Relaxed structures from a DFT study of these cases:
- an O vacancy with added F near the interface of amorphous HfO2 on amorphous SiO2
- an O vacancy near the interface of amorphous HfO2 on amorphous SiO2

They can include metastable forms and reference structures, such as a clean host or a free molecule. Learned potentials proposed many of the starting structures, and made any amorphous part.

A periodic cell (FHf40O149Si35, net moment 1 μB), relaxed in r2SCAN:
225
Lattice="11 0 0 0 11 0 0 0 24.3671" pbc="T T T"
O 7.099 3.703 0.184
Hf 8.041 7.391 0.158
Hf 3.35 10.746 0.242
Si 8.073 2.396 0.251
O 1.208 3.286 0.575
O 0.86 8.664 0.571
O 7.089 1.256 0.925
Hf 4.374 7.563 0.893
O 9.378 2.818 1.147
Hf 10.631 4.648 1.159
O 6.266 8.114 1.209
O 1.627 0.257 1.294
Hf 10.843 10.327 1.323
O 9.073 8.734 1.38
O 8.748 5.868 1.496
Hf 7.315 10.122 1.468
O 3.526 9.292 1.841
O 4.015 0.89 1.876
O 9.096 0.16 1.976
Hf 2.257 2.107 2.073
O 0.686 5.894 2.288
O 4.213 3.377 2.5
O 3.471 6.718 2.479
Hf 5.694 1.964 2.699
O 5.884 10.809 2.911
O 0.242 1.501 2.983
O 7.426 3.001 2.99
O 0.222 9.122 2.992
Hf 9.301 1.893 3.135
O 9.854 4.156 3.246
Hf 7.922 4.97 3.204
Hf 1.652 7.628 3.221
O 7.589 9.152 3.285
O 1.631 3.531 3.406
Hf 9.361 8.273 3.417
Hf 3.761 10.464 3.491
O 5.992 5.491 3.599
Hf 4.01 5.068 3.657
O 2.596 1.023 3.93
Hf 0.421 4.998 4.346
O 8.358 6.663 4.324
O 8.225 0.584 4.361
O 10.939 7.101 4.421
O 2.783 8.782 4.44
O 5.4 1.702 4.626
O 2.219 6.006 4.603
Hf 6.714 10.101 4.84
Hf 1.152 1.986 4.984
O 10.022 2.331 5.189
O 4.724 10.189 5.205
O 3.916 3.889 5.314
O 9.297 9.077 5.312
O 7.659 4.421 5.426
O 6.176 8.176 5.418
O 4.509 6.295 5.561
O 0.312 0.166 5.678
Hf 6.567 6.223 5.677
O 1.307 3.878 5.822
O 10.2 5.295 6.043
Hf 9.23 0.342 6.086
Hf 4.151 8.376 6.107
Hf 9.851 7.297 6.242
Hf 4.48 2.201 6.33
O 2.459 1.637 6.607
Hf 9.091 3.618 6.57
Hf 2.796 5.159 6.581
O 7.325 10.645 6.692
O 8.053 6.789 7.053
O 0.505 8.039 7.115
O 8.4 1.828 7.159
Hf 0.859 10.081 7.221
O 2.809 9.726 7.307
O 3.195 7.025 7.447
O 4.912 0.562 7.517
O 5.948 2.888 7.579
O 9.831 10.299 7.759
O 3.454 3.684 7.926
O 5.108 8.753 7.867
O 0.019 3.039 7.989
O 1.289 5.494 8.004
O 5.851 5.757 8.061
Hf 6.787 0.98 8.222
Hf 1.85 2.248 8.478
O 8.811 4.242 8.48
O 0.915 0.46 8.683
Hf 1.691 7.399 8.776
Hf 7.804 6.031 8.947
Hf 4.038 10.34 8.923
Hf 5.137 4.003 9.225
Hf 10.839 4.624 9.204
O 9.823 6.512 9.161
Hf 4.907 7.364 9.293
O 3.348 1.274 9.481
O 3.191 8.494 9.629
O 0.445 8.934 9.574
O 6.1 10.455 9.577
O 8.456 1.109 9.651
Hf 10.118 10.798 9.729
O 6.943 7.606 9.771
O 3.795 5.789 9.901
O 5.99 2.199 10.033
O 6.891 4.624 10.192
O 1.405 3.525 10.252
O 1.066 6.243 10.454
Hf 7.986 2.899 10.582
O 9.072 9.263 10.637
Hf 10.406 7.657 10.836
O 9.854 3.694 10.874
O 4.01 3.638 10.986
Hf 7.059 9.35 10.96
O 10.872 0.891 11.143
O 5.118 8.325 11.238
O 3.879 10.576 11.243
Hf 4.188 1.662 11.371
Hf 2.592 5.056 11.41
O 8.949 6.576 11.783
Hf 0.291 2.621 11.873
Si 4.17 9.281 12.162
O 7.342 10.853 12.176
O 2.405 1.931 12.367
O 7.857 2.401 12.443
O 0.363 7.809 12.519
O 5.422 1.547 12.878
O 1.018 4.364 12.935
O 7.221 8.124 12.878
Si 6.98 1.16 13.043
O 3.441 5.907 12.978
O 2.932 8.634 12.973
Si 8.365 6.98 13.214
O 5.203 9.697 13.379
O 1.806 10.78 13.728
Si 1.833 1.368 13.817
O 0.339 1.954 13.775
O 7.691 5.787 14.064
Si 0.023 7.551 14.063
Si 6.163 8.606 14.074
O 9.416 7.731 14.196
O 9.644 4.118 14.268
Si 4.265 6.045 14.349
Si 2.226 9.338 14.267
Si 0.24 4.536 14.395
O 5.352 7.265 14.387
O 7.347 0.886 14.595
O 4.983 4.605 14.586
O 0.398 6.115 14.656
O 0.91 8.62 14.866
O 2.799 1.863 14.991
Si 8.384 4.742 15.102
O 7.109 9.271 15.192
O 3.236 9.45 15.53
O 7.185 3.816 15.711
O 3.426 6.359 15.725
Si 7.417 10.783 15.75
O 0.762 3.866 15.77
Si 5.577 3.982 15.962
O 4.897 2.57 16.357
O 9.084 5.464 16.369
Si 3.422 1.928 16.482
O 8.849 10.949 16.5
O 0.085 1.481 16.807
O 6.205 10.992 16.801
Si 2.552 10.131 16.873
Si 0.811 2.935 17.082
O 3.458 0.463 17.155
O 5.146 5.009 17.164
Si 4.188 6.333 17.165
O 2.394 2.791 17.398
O 5.194 7.592 17.443
Si 9.835 0.72 17.53
Si 8.842 5.792 17.926
O 2.488 9.036 18.044
O 7.521 6.656 18.057
Si 6.071 10.473 18.303
O 9.048 1.882 18.363
O 0.076 3.54 18.409
O 3.114 6.456 18.369
O 10.089 6.627 18.496
Si 6.381 7.631 18.555
O 6.965 9.146 18.574
O 10.356 10.645 18.627
O 8.63 4.438 18.779
F 4.643 10.059 18.794
Si 9.629 3.216 19.087
Si 2.607 7.83 19.101
O 6.498 0.668 19.25
O 1.173 7.553 19.71
Si 10.627 7.243 19.879
O 5.885 7.155 20.023
Si 9.984 10.239 20.153
O 3.556 8.27 20.344
O 9.873 8.633 20.251
O 8.605 10.902 20.643
Si 7.172 0.618 20.694
O 9.681 3.018 20.709
O 7.223 2.174 21.062
O 10.436 6.173 21.09
Si 4.738 7.493 21.124
O 0.118 10.847 21.137
Si 8.435 2.969 21.749
O 4.04 6.161 21.712
O 6.271 10.806 21.749
O 7.866 4.427 22.147
O 5.444 8.394 22.292
Si 0.508 0.294 22.63
O 1.018 1.847 22.621
Si 10.649 6.587 22.647
O 1.014 7.528 22.591
O 2.616 4.074 22.769
O 5.243 4.145 22.787
Si 3.912 5.074 22.913
Si 6.147 9.722 22.923
O 1.811 10.264 23
O 8.708 2.147 23.134
O 9.391 7.44 23.131
Si 6.702 4.637 23.271
Si 1.979 2.795 23.536
Si 1.643 8.64 23.548
O 10.792 5.353 23.697
O 6.697 6.165 23.712
O 7.513 9.394 23.748
O 3.233 8.549 23.847
O 10.475 10.943 23.791
O 5.26 10.375 24.124
O 3.098 1.807 24.166
O 3.904 5.87 24.31

A periodic cell (FHf40O149Si35, charge -1), relaxed in r2SCAN:
225
Lattice="11 0 0 0 11 0 0 0 24.3671" pbc="T T T"
Hf 8.038 7.393 0.12
Si 8.036 2.388 0.219
O 7.058 3.693 0.161
Hf 3.4 10.748 0.207
O 1.199 3.269 0.57
O 0.943 8.678 0.706
O 7.057 1.258 0.917
Hf 4.39 7.549 0.87
O 9.343 2.811 1.121
Hf 10.612 4.623 1.131
O 6.276 8.103 1.186
O 1.708 0.244 1.307
O 9.066 8.73 1.353
Hf 7.29 10.11 1.423
Hf 10.875 10.425 1.431
O 8.743 5.881 1.506
O 3.605 9.302 1.809
O 4.048 0.901 1.854
O 9.038 0.151 1.969
Hf 2.287 2.102 2.043
O 0.691 5.854 2.255
O 4.18 3.381 2.513
O 3.474 6.723 2.463
Hf 5.684 1.962 2.698
O 0.177 1.341 2.904
O 5.885 10.808 2.91
O 7.406 3.01 2.987
O 0.179 9.144 3.034
Hf 9.261 1.875 3.115
O 9.836 4.134 3.224
Hf 7.924 4.974 3.205
Hf 1.614 7.625 3.154
O 7.554 9.122 3.251
O 1.524 3.435 3.391
Hf 9.327 8.254 3.365
Hf 3.765 10.452 3.462
O 5.997 5.497 3.614
Hf 4.023 5.095 3.662
O 2.586 1.01 3.901
O 8.193 0.576 4.349
Hf 0.414 4.969 4.317
O 8.356 6.654 4.341
O 10.923 7.078 4.358
O 2.768 8.759 4.385
O 5.375 1.693 4.622
O 2.207 5.974 4.563
Hf 6.705 10.064 4.82
Hf 1.144 1.944 4.968
O 10.021 2.3 5.152
O 4.713 10.157 5.183
O 3.893 3.873 5.3
O 9.258 9.073 5.272
O 7.664 4.41 5.44
O 6.161 8.143 5.416
O 4.492 6.27 5.556
O 0.301 0.131 5.673
Hf 6.556 6.196 5.71
O 1.291 3.852 5.805
O 10.2 5.282 6.01
Hf 9.216 0.311 6.061
Hf 4.124 8.351 6.086
Hf 9.83 7.285 6.175
Hf 4.46 2.187 6.325
O 2.436 1.62 6.594
Hf 9.114 3.592 6.564
Hf 2.763 5.13 6.569
O 7.308 10.621 6.676
O 8.388 1.808 7.127
O 8.07 6.789 7.057
O 0.464 8.006 7.097
Hf 0.834 10.047 7.226
O 2.788 9.703 7.298
O 3.131 7.01 7.399
O 4.897 0.536 7.505
O 5.932 2.864 7.567
O 9.801 10.272 7.739
O 3.438 3.661 7.913
O 5.087 8.706 7.85
O 0.001 3.026 7.976
O 1.268 5.464 8.028
O 5.853 5.744 8.025
Hf 6.778 0.951 8.205
Hf 1.829 2.221 8.478
O 8.807 4.226 8.462
O 0.879 0.444 8.668
Hf 1.669 7.376 8.771
Hf 7.81 6.017 8.938
Hf 4.038 10.306 8.913
Hf 5.126 3.977 9.215
Hf 10.821 4.593 9.229
O 9.801 6.46 9.266
Hf 4.912 7.336 9.303
O 3.329 1.238 9.464
O 0.432 8.914 9.547
O 8.441 1.099 9.619
O 3.187 8.452 9.615
O 6.098 10.411 9.565
Hf 10.076 10.77 9.713
O 6.943 7.571 9.79
O 3.808 5.748 9.883
O 5.974 2.172 10.016
O 1.39 3.495 10.249
O 6.882 4.604 10.171
O 1.086 6.25 10.496
Hf 7.969 2.877 10.577
O 9.055 9.228 10.629
O 9.842 3.652 10.875
Hf 10.435 7.662 10.899
O 3.997 3.598 10.975
Hf 7.047 9.325 11.003
O 10.835 0.857 11.119
O 5.113 8.276 11.243
O 3.882 10.533 11.214
Hf 4.178 1.621 11.362
Hf 2.592 5.023 11.415
Hf 0.281 2.565 11.89
O 9.042 6.614 11.934
O 7.386 10.896 12.102
Si 4.184 9.259 12.166
O 2.371 1.849 12.323
O 7.83 2.426 12.442
O 0.38 7.989 12.563
O 5.421 1.512 12.856
O 1.014 4.316 12.942
Si 6.991 1.15 13.035
O 3.461 5.868 12.962
O 7.287 8.181 12.953
O 2.97 8.661 13.032
Si 8.447 7.069 13.345
O 5.28 9.713 13.307
Si 1.866 1.391 13.843
O 0.326 1.842 13.753
O 2.067 10.831 14.014
Si 0.117 7.664 14.117
Si 6.164 8.628 14.121
O 7.728 5.893 14.181
O 9.643 4.176 14.277
Si 4.298 6.016 14.333
O 5.342 7.27 14.335
O 9.507 7.839 14.31
Si 0.243 4.585 14.397
Si 2.433 9.334 14.44
O 7.392 0.849 14.557
O 5.057 4.598 14.562
O 0.452 6.166 14.58
O 2.77 2.193 14.886
O 1.075 8.635 14.97
Si 8.396 4.775 15.155
O 7.041 9.298 15.281
O 3.599 9.275 15.541
O 7.206 3.813 15.726
O 3.433 6.268 15.698
O 0.719 3.917 15.783
Si 7.399 10.836 15.817
Si 5.584 3.923 15.949
O 4.879 2.514 16.29
Si 3.356 1.966 16.386
O 9.094 5.486 16.423
O 8.886 10.96 16.485
O 6.249 0.186 16.831
O 3.15 0.448 16.817
O 0.085 1.518 16.813
Si 0.802 2.969 17.093
Si 3.726 9.919 17.079
O 5.1 4.89 17.177
Si 4.143 6.213 17.166
O 2.393 2.833 17.379
O 5.185 7.427 17.43
Si 9.818 0.769 17.531
O 2.598 9.042 17.911
Si 8.869 5.887 17.966
O 7.629 6.875 18.098
O 9.026 1.967 18.311
O 3.034 6.416 18.329
Si 5.615 10.538 18.275
O 0.067 3.587 18.416
O 10.184 6.652 18.485
Si 6.307 7.62 18.596
O 10.346 10.729 18.661
O 8.629 4.538 18.828
O 6.503 9.192 18.757
Si 2.644 7.871 19.007
O 6.558 0.632 19.118
Si 9.606 3.274 19.075
F 4.378 10.848 19.382
O 1.217 7.722 19.696
Si 10.691 7.313 19.858
O 5.884 6.945 20.026
O 3.67 8.264 20.208
O 9.861 8.657 20.227
Si 9.96 10.271 20.164
Si 7.123 0.596 20.575
O 9.648 3.023 20.694
O 8.596 10.929 20.67
O 7.179 2.155 21.007
O 10.538 6.217 21.061
Si 4.754 7.449 21.078
O 0.093 10.814 21.196
Si 8.381 2.934 21.705
O 3.954 6.198 21.725
O 6.266 10.809 21.706
O 7.834 4.402 22.126
O 5.464 8.369 22.239
O 1.006 1.831 22.632
Si 10.662 6.585 22.633
Si 0.495 0.279 22.671
O 5.21 4.167 22.749
O 1.004 7.548 22.681
O 2.583 4.077 22.759
Si 3.875 5.085 22.898
Si 6.164 9.712 22.851
O 8.662 2.127 23.107
O 9.376 7.409 23.088
O 1.804 10.259 23.055
Si 6.675 4.63 23.243
Si 1.97 2.79 23.524
Si 1.649 8.648 23.633
O 10.778 5.338 23.678
O 6.684 6.154 23.71
O 7.518 9.37 23.704
O 3.255 8.549 23.842
O 10.498 10.951 23.874
O 5.3 10.358 24.091
O 3.107 1.821 24.157
O 3.883 5.85 24.314

A periodic cell (FHf40O149Si35, net moment 1 μB), relaxed in r2SCAN:
225
Lattice="11 0 0 0 11 0 0 0 24.3671" pbc="T T T"
Hf 8.051 7.405 0.14
Si 8.051 2.413 0.237
O 7.062 3.711 0.16
Hf 3.409 10.755 0.229
O 1.205 3.28 0.57
O 0.965 8.672 0.717
O 7.072 1.272 0.909
Hf 4.406 7.545 0.885
O 9.353 2.835 1.142
Hf 10.626 4.636 1.145
O 6.288 8.134 1.186
O 1.701 0.258 1.305
O 9.082 8.745 1.359
Hf 7.31 10.13 1.438
Hf 10.88 10.42 1.422
O 8.75 5.89 1.504
O 3.628 9.313 1.81
O 4.051 0.91 1.863
O 9.059 0.17 1.964
Hf 2.29 2.115 2.052
O 0.694 5.874 2.266
O 4.186 3.39 2.514
O 3.474 6.733 2.47
Hf 5.69 1.975 2.704
O 0.194 1.374 2.918
O 5.899 10.825 2.91
O 7.414 3.018 2.984
O 0.186 9.158 3.038
Hf 9.276 1.891 3.126
O 9.844 4.152 3.235
Hf 7.927 4.981 3.205
Hf 1.617 7.636 3.162
O 7.57 9.141 3.256
O 1.54 3.463 3.393
Hf 9.338 8.267 3.382
Hf 3.771 10.464 3.47
O 5.997 5.509 3.603
Hf 4.022 5.1 3.662
O 2.594 1.025 3.906
Hf 0.418 4.985 4.33
O 8.356 6.665 4.34
O 8.206 0.585 4.35
O 10.927 7.093 4.376
O 2.775 8.775 4.387
O 5.386 1.706 4.626
O 2.211 5.991 4.574
Hf 6.712 10.081 4.824
Hf 1.148 1.961 4.968
O 10.024 2.316 5.16
O 4.721 10.173 5.186
O 3.9 3.886 5.304
O 9.265 9.079 5.287
O 7.66 4.418 5.43
O 6.165 8.159 5.409
O 4.498 6.284 5.555
O 0.304 0.146 5.667
Hf 6.561 6.213 5.693
O 1.298 3.864 5.811
O 10.199 5.291 6.023
Hf 9.222 0.325 6.066
Hf 4.13 8.364 6.082
Hf 9.831 7.293 6.197
Hf 4.466 2.2 6.327
O 2.443 1.628 6.593
Hf 9.103 3.605 6.561
Hf 2.773 5.145 6.571
O 7.316 10.633 6.679
O 8.395 1.817 7.138
O 8.058 6.789 7.056
O 0.475 8.02 7.105
Hf 0.843 10.062 7.213
O 2.796 9.715 7.284
O 3.158 7.017 7.422
O 4.905 0.549 7.499
O 5.938 2.875 7.577
O 9.813 10.282 7.742
O 5.092 8.729 7.845
O 3.44 3.673 7.916
O 0.003 3.03 7.978
O 1.271 5.476 8.016
O 5.843 5.745 8.041
Hf 6.784 0.961 8.203
Hf 1.832 2.232 8.468
O 8.804 4.231 8.464
O 0.894 0.446 8.671
Hf 1.669 7.384 8.772
Hf 7.797 6.014 8.94
Hf 4.034 10.322 8.898
Hf 5.125 3.986 9.217
Hf 10.822 4.604 9.215
O 9.801 6.476 9.219
Hf 4.898 7.345 9.28
O 3.335 1.256 9.454
O 8.437 1.096 9.636
O 3.18 8.475 9.611
O 0.424 8.917 9.567
O 6.1 10.426 9.559
Hf 10.093 10.772 9.713
O 6.932 7.581 9.774
O 3.791 5.768 9.893
O 5.969 2.177 10.03
O 6.881 4.602 10.179
O 1.387 3.508 10.251
O 1.066 6.242 10.476
Hf 7.966 2.874 10.586
O 9.05 9.243 10.633
O 9.835 3.664 10.875
Hf 10.399 7.649 10.864
O 3.992 3.614 10.976
Hf 7.041 9.329 10.967
O 10.833 0.867 11.128
O 5.106 8.29 11.228
O 3.886 10.554 11.202
Hf 4.183 1.637 11.344
Hf 2.583 5.035 11.405
Hf 0.276 2.583 11.876
O 8.963 6.592 11.857
Si 4.151 9.26 12.131
O 7.327 10.846 12.167
O 2.369 1.863 12.306
O 7.826 2.388 12.451
O 0.339 7.868 12.547
O 5.393 1.52 12.873
O 7.225 8.14 12.93
O 2.881 8.655 12.92
Si 6.953 1.141 13.045
O 1.002 4.326 12.952
O 3.446 5.857 12.982
Si 8.377 7.008 13.281
O 5.184 9.674 13.347
Si 1.863 1.399 13.813
O 0.331 1.865 13.754
O 2.036 10.831 13.98
O 7.691 5.814 14.121
Si 0.039 7.596 14.097
Si 6.121 8.594 14.095
O 9.642 4.138 14.304
O 9.43 7.765 14.264
Si 2.31 9.301 14.312
Si 0.24 4.556 14.412
Si 4.277 5.982 14.35
O 5.324 7.235 14.382
O 7.312 0.866 14.599
O 5.036 4.563 14.588
O 0.419 6.139 14.644
O 2.796 2.154 14.873
O 0.954 8.654 14.896
Si 8.384 4.756 15.144
O 7.004 9.283 15.256
O 3.445 9.153 15.452
O 3.413 6.225 15.725
O 7.206 3.797 15.752
O 0.744 3.876 15.789
Si 7.357 10.801 15.793
Si 5.587 3.906 15.968
O 4.894 2.487 16.325
Si 3.375 1.926 16.363
O 9.067 5.514 16.399
O 8.787 10.962 16.552
O 6.151 0.075 16.837
O 3.236 0.378 16.759
O 0.048 1.48 16.809
Si 3.586 9.809 16.93
Si 0.8 2.919 17.087
O 5.107 4.876 17.203
Si 4.133 6.183 17.181
O 2.386 2.719 17.382
O 5.159 7.426 17.444
Si 9.782 0.766 17.556
Si 8.878 5.893 17.949
O 2.575 9.021 17.925
O 7.622 6.866 18.095
O 9.024 1.979 18.338
O 0.09 3.559 18.413
O 3.035 6.396 18.355
Si 5.901 10.601 18.359
O 10.181 6.671 18.484
Si 6.295 7.574 18.599
O 6.519 9.162 18.747
O 10.309 10.72 18.678
O 8.654 4.546 18.813
Si 2.642 7.842 19.033
F 4.462 10.841 19.02
Si 9.628 3.288 19.085
O 6.77 0.649 19.184
O 1.217 7.716 19.714
Si 10.685 7.306 19.873
O 5.877 6.942 20.035
O 3.691 8.288 20.194
O 9.868 8.659 20.244
Si 10.02 10.268 20.205
Si 7.245 0.625 20.698
O 9.669 3.06 20.704
O 8.699 10.956 20.805
O 7.214 2.182 21.083
O 10.536 6.214 21.07
Si 4.749 7.454 21.096
O 0.203 10.794 21.175
Si 8.427 2.995 21.747
O 3.932 6.215 21.729
O 6.277 10.783 21.669
O 7.857 4.455 22.143
O 5.473 8.38 22.229
O 1.03 1.828 22.634
Si 10.664 6.595 22.646
Si 0.54 0.269 22.674
O 5.228 4.198 22.725
O 1.004 7.562 22.68
O 2.596 4.077 22.756
Si 3.879 5.091 22.904
Si 6.172 9.714 22.86
O 8.716 2.178 23.133
O 9.372 7.418 23.088
O 1.844 10.254 23.07
Si 6.681 4.662 23.254
Si 1.983 2.795 23.532
Si 1.672 8.639 23.646
O 10.785 5.349 23.686
O 6.673 6.182 23.729
O 7.527 9.39 23.703
O 3.276 8.527 23.849
O 10.517 10.924 23.846
O 5.294 10.394 24.053
O 3.12 1.832 24.168
O 3.894 5.845 24.322

A periodic cell (FHf40O149Si35, charge +1), relaxed in r2SCAN:
225
Lattice="11 0 0 0 11 0 0 0 24.3671" pbc="T T T"
O 7.037 3.698 0.07
Si 7.978 2.368 0.18
Hf 8.032 7.346 0.166
Hf 3.304 10.779 0.206
O 1.212 3.262 0.567
O 0.784 8.752 0.569
O 7 1.256 0.91
Hf 4.315 7.62 0.896
O 9.301 2.789 1.062
O 1.634 0.288 1.244
Hf 10.593 4.608 1.153
O 6.235 8.009 1.216
O 9.021 8.712 1.408
Hf 10.814 10.424 1.406
O 8.714 5.82 1.485
Hf 7.253 10.085 1.484
O 3.978 0.901 1.852
O 3.425 9.287 1.867
O 8.986 0.145 1.99
Hf 2.224 2.107 2.078
O 0.65 5.863 2.282
O 4.148 3.384 2.516
O 3.442 6.713 2.468
Hf 5.643 1.961 2.688
O 0.147 1.371 2.894
O 5.825 10.8 2.923
O 7.368 3.015 2.962
O 0.195 9.137 3.006
Hf 9.229 1.884 3.109
O 9.813 4.117 3.222
Hf 7.9 4.969 3.215
Hf 1.626 7.634 3.216
O 7.527 9.137 3.308
O 1.497 3.448 3.414
Hf 9.326 8.286 3.417
Hf 3.72 10.458 3.494
O 5.98 5.506 3.629
Hf 4.012 5.097 3.669
O 2.534 1.005 3.913
Hf 0.385 4.984 4.335
O 8.347 6.666 4.33
O 8.17 0.599 4.37
O 10.918 7.101 4.404
O 2.752 8.761 4.461
O 5.354 1.698 4.623
O 2.192 5.979 4.584
Hf 6.666 10.108 4.852
Hf 1.121 1.971 5.003
O 10.003 2.322 5.167
O 4.677 10.185 5.218
O 3.884 3.889 5.315
O 9.277 9.096 5.315
O 7.649 4.421 5.439
O 6.15 8.176 5.45
O 4.482 6.293 5.567
O 0.289 0.157 5.688
Hf 6.549 6.226 5.7
O 1.281 3.876 5.827
O 10.184 5.296 6.035
Hf 9.205 0.329 6.077
Hf 4.126 8.371 6.124
Hf 9.842 7.305 6.219
Hf 4.462 2.21 6.335
O 2.437 1.64 6.61
Hf 9.088 3.612 6.572
Hf 2.763 5.16 6.58
O 7.3 10.644 6.702
O 8.062 6.798 7.06
O 0.474 8.038 7.133
O 8.389 1.825 7.157
Hf 0.831 10.079 7.239
O 2.78 9.713 7.351
O 4.893 0.568 7.531
O 3.171 7.024 7.454
O 5.933 2.892 7.586
O 9.808 10.309 7.772
O 3.436 3.692 7.932
O 5.092 8.754 7.888
O 0.012 3.048 8.007
O 1.268 5.513 8.033
O 5.845 5.776 8.053
Hf 6.778 0.978 8.222
Hf 1.841 2.251 8.49
O 8.805 4.244 8.487
O 0.897 0.469 8.695
Hf 1.691 7.42 8.793
Hf 7.805 6.04 8.941
Hf 4.028 10.342 8.936
Hf 5.125 4.014 9.226
Hf 10.834 4.636 9.223
O 9.8 6.501 9.267
Hf 4.919 7.373 9.321
O 3.335 1.278 9.503
O 0.445 8.947 9.59
O 6.106 10.45 9.588
O 8.446 1.12 9.652
O 3.206 8.489 9.672
Hf 10.107 10.811 9.738
O 6.952 7.602 9.807
O 3.814 5.787 9.91
O 5.977 2.207 10.046
O 6.88 4.638 10.186
O 1.405 3.545 10.268
O 1.092 6.287 10.506
Hf 7.988 2.922 10.558
O 9.081 9.271 10.66
O 9.853 3.712 10.891
Hf 10.437 7.682 10.901
O 4.004 3.643 11.008
Hf 7.073 9.36 10.971
O 10.856 0.904 11.161
O 5.15 8.33 11.297
O 3.904 10.587 11.264
Hf 4.211 1.673 11.378
Hf 2.611 5.076 11.429
Hf 0.287 2.635 11.87
O 9.017 6.638 11.93
Si 4.203 9.307 12.194
O 7.343 10.876 12.183
O 2.399 1.887 12.364
O 7.86 2.438 12.425
O 0.37 7.951 12.602
O 5.435 1.568 12.912
Si 7.001 1.196 13.031
O 1.06 4.365 12.95
O 3.502 5.938 12.985
O 7.281 8.208 12.988
O 2.952 8.691 13.019
Si 8.421 7.065 13.341
O 5.216 9.745 13.423
Si 1.827 1.411 13.831
O 0.332 1.983 13.787
O 1.808 10.822 13.931
Si 0.068 7.607 14.139
Si 6.183 8.676 14.136
O 9.655 4.148 14.244
O 7.726 5.877 14.186
O 9.468 7.817 14.339
Si 2.264 9.359 14.325
Si 0.255 4.551 14.391
Si 4.32 6.071 14.356
O 5.368 7.331 14.456
O 7.444 0.94 14.579
O 5.058 4.639 14.602
O 0.421 6.132 14.64
O 2.808 1.991 14.963
O 1.021 8.594 14.996
Si 8.431 4.761 15.133
O 7.048 9.395 15.314
O 3.371 9.472 15.536
O 3.441 6.327 15.725
Si 7.691 10.859 15.715
O 7.231 3.835 15.755
O 0.732 3.881 15.788
Si 5.618 3.955 15.961
O 4.964 2.501 16.295
O 9.221 10.912 16.26
Si 3.426 2.041 16.438
O 9.191 5.42 16.401
O 0.344 1.437 16.871
Si 3.273 10.014 17.016
O 6.84 0.278 17.05
Si 0.893 2.978 17.105
O 3.261 0.582 17.151
O 5.067 4.878 17.205
Si 4.135 6.213 17.187
O 2.499 2.975 17.375
Si 10.023 0.68 17.457
O 5.187 7.415 17.52
F 4.851 9.829 17.6
Si 8.919 5.731 17.95
O 2.467 9.106 18.018
O 7.549 6.532 18.058
O 9.14 1.839 18.199
Si 6.307 10.396 18.235
O 2.997 6.452 18.322
O 0.135 3.506 18.445
O 10.129 6.614 18.529
Si 6.4 7.46 18.593
O 6.97 8.994 18.551
O 10.377 10.604 18.621
O 8.688 4.372 18.781
Si 9.666 3.129 19.051
Si 2.59 7.844 19.071
O 5.88 0.237 19.5
O 1.174 7.679 19.744
Si 10.634 7.264 19.911
O 5.94 7.058 20.086
Si 9.847 10.231 20.116
O 3.694 8.331 20.159
O 9.821 8.625 20.256
O 8.328 10.771 20.315
Si 6.955 0.524 20.699
O 9.631 2.857 20.658
O 7.151 2.105 20.782
O 10.472 6.18 21.102
Si 4.745 7.51 21.102
O 10.795 10.94 21.21
Si 8.319 2.861 21.622
O 3.924 6.253 21.68
O 7.777 4.331 21.987
O 6.295 10.954 22.031
O 5.412 8.478 22.229
O 0.944 1.886 22.6
O 1.014 7.514 22.63
Si 0.373 0.352 22.662
O 5.183 4.218 22.68
Si 10.652 6.576 22.675
O 2.568 4.117 22.765
Si 3.855 5.133 22.877
O 1.676 10.294 22.931
O 8.502 2.04 23.022
Si 6.128 9.705 23.023
Si 6.671 4.636 23.151
O 9.403 7.439 23.151
Si 1.957 2.8 23.5
O 6.755 6.171 23.551
Si 1.564 8.7 23.55
O 10.77 5.32 23.696
O 3.167 8.642 23.828
O 7.507 9.335 23.776
O 10.405 0.055 23.887
O 3.105 1.784 24.033
O 3.902 5.941 24.265
O 5.256 10.234 24.295
